Co$_{3}$Ir$_{2}$Si$_{5}$ (space group C2/m, #12), -1.6% uniaxial deformation along [100] by r2SCAN meta-GGA -> mean atomic volume 12 Å3/atom
CoIr2Ge4 (space group C2/m) by AM05 -> D(E) averaged from about 0.2 eV below to about 0.2 eV above E$_{F}$ 0.429 states/eV per atom, near-E$_{F}$ spin polarization -14.67 %, largest single-site spin moment (m$_{max}$) 0.394 Bohr magnetons
Pd$_{2}$Te$_{3}$ (space group R$\bar{3}$m, #166) by r²SCAN+rVV10 -> cell length a 3.992 Å, lattice constant c 25.14 Å, ρ$_{calc}$ 8.554 g cm⁻³, average nearest-neighbor distance ⟨d$_{NN}$⟩ 2.705 Å
Co$_{6}$NiPd (space group Pm, #6), ordered, space group Pm, 67% unlike pairs by HSE06 hybrid DFT (remark: doubtful: it includes the strain energy of another functional's geometry) -> formation energy from the elements -0.1 eV/atom
V$_{6}$W (space group R$\bar{3}$, #148) by PET-OMAD-S (machine-learned potential) -> lowest ω$_{opt}$(Γ) (< 0 if imaginary) 118.7 cm-1
Zr2MnPt9 (space group P4/mmm) by BEEF-vdW -> magnetic moment per atom 0.4 μB per atom
Fe$_{6}$InSb (space group P4/mmm, #123) by PET-OMat-S (machine-learned potential) -> mean atomic volume 14 Å3/atom
Ag$_{3}$InSn$_{2}$ (space group P6/mmm, #191) by DFT-LDA (remark: doubtful: it includes the strain energy of another functional's geometry) -> formation energy from the elements 0.0 eV/atom
ZnTiO$_{3}$ (space group I4/mcm, #140) by HSE06 hybrid DFT -> theoretical bandgap 3.1 eV; vs lab value: ZnTiO3 (R-3): band gap = 3.06 eV
beta-Zr by DFT-LDA -> D(E) averaged from about 0.2 eV below to about 0.2 eV above E$_{F}$ 1.817 states/eV per atom, mean magnitude of the group velocity on the Fermi surface 4.074 10⁵ m/s
AgCuAl$_{2}$S$_{4}$ (space group I$\bar{4}$2m, #121) by DFT-LDA -> theoretical minimum direct energy gap 1.473 eV
Al$_{2}$InGaSe$_{2}$S$_{2}$ (space group Cm, #8), ordered, space group Cm, 67% unlike pairs by r²SCAN+D3(BJ) -> mean atomic volume 25 Å3/atom
Os$_{3}$O$_{6}$Br$_{5}$Cl (space group Fmm2, #42), +1% uniaxial deformation along [100] by r²SCAN+D3(BJ) -> maximum first-shell bond length around oxygen 1.858 Å, average lateral strain -0.392 %
CuAg$_{7}$ (space group I4/mmm, #139) by MS-PBEl -> theoretical bandgap 0.0 eV
CrAg3 (space group Pm-3m) by r2SCAN meta-GGA -> ρ$_{calc}$ 9.062 g cm⁻³, average nearest-neighbor distance ⟨d$_{NN}$⟩ 2.898 Å, cell length a 4.098 Å, mean Cr-site bond distance (CN = 12) 2.898 Å
In2Ge5 (space group R-3m) by PET-OMat-S (machine-learned potential) -> C11 60.46 GPa, C12 42.94 GPa, C13 18.88 GPa, C33 46.63 GPa, C44 8.30 GPa
Cd$_{2}$Sn$_{2}$PSb$_{3}$ (space group C2, #5), biaxially strained by +1.2% in the (001) plane by DFT (PBEsol) -> mean atomic volume 32 Å3/atom
Cr$_{3}$GaC$_{2}$ (space group P6$_{3}$/mmc, #194), +1% strain along the [11$\bar{2}$0] axis, no transverse cell relaxation by r2SCAN meta-GGA -> theoretical bandgap 0.0 eV
VAu3 (space group P63/mmc) by DFT-LDA -> magnetic moment per atom 0.0 μB per atom
Sr$_{3}$Al$_{2}$O$_{6}$ (space group I4/mmm, #139), biaxially strained by +2.4% in the (100) plane by DFT-LDA -> direction-averaged hole mass m$_{h}$ (harmonic mean) 1.076 m_e
BGa3Al3Sb7 (space group R3m) by r2SCAN meta-GGA -> formation energy from the elements -0.1 eV/atom
La3Cr2N6 (space group I4/mmm), spins alternating (110) planes by DFT (PBEsol) -> mean atomic volume 13 Å3/atom
Mn$_{2}$Ga$_{3}$ (space group P$\bar{3}$m1, #164), biaxially strained by -3.6% in the (0001) plane by DFT-LDA -> mean atomic volume 13 Å3/atom
Sr$_{2}$Rh$_{2}$Ru (space group Immm, #71) by DFT (PBEsol) -> ρ$_{calc}$ 7.349 g cm⁻³, average nearest-neighbor distance ⟨d$_{NN}$⟩ 2.779 Å, cell length a 4.206 Å, unit cell dimension b 5.403 Å, lattice constant c 9.587 Å, mean Ru-site bond distance (CN = 4) 2.538 Å
Sr2PtAl (space group R3m), +1.2% biaxial strain in the (0001) plane by HSE06 hybrid DFT -> mean atomic volume 35 Å3/atom
LiFeI$_{4}$ (space group P2/m, #10), AFM, alternating (001) planes by MS1 (remark: doubtful: it includes the strain energy of another functional's geometry) -> energy difference E − E(FM start) -15.04 meV per Fe atom
Ta$_{2}$W$_{3}$N$_{5}$ (space group Amm2, #38) by PET-OMat-S (machine-learned potential) -> mean atomic volume 11 Å3/atom
cubic K2SnBr6 (space group Fm-3m) by DFT (PBEsol) -> conduction-band effective mass 0.28 m_e
Ta$_{2}$IrNi$_{8}$ (space group C2/m, #12), biaxially strained by +0.75% in the (001) plane by HSE06 hybrid DFT -> D(E) averaged from about 0.4 eV below to about 0.4 eV above E$_{F}$ 0.580 states/eV per atom
PdFe$_{5}$B$_{2}$ (space group Immm, #71) by DFT (PBEsol) -> mean atomic volume 10 Å3/atom
AgGaTe$_{2}$ (space group P$\bar{4}$m2, #115) by HSE06 hybrid DFT -> theoretical bandgap 0.5 eV; vs lab value: AgGaTe2 (chalcopyrite, I-42d): band gap = 1.32 eV (direct)
Zn2GeVAs4 (space group I-42m), on the lattice of Zn2GeSiAs4 by r2SCAN meta-GGA -> D(E) averaged from about 0.2 eV below to about 0.2 eV above E$_{F}$ 0.139 states/eV per atom, near-E$_{F}$ spin polarization 71.11 %, largest single-site spin moment (m$_{max}$) 1.271 Bohr magnetons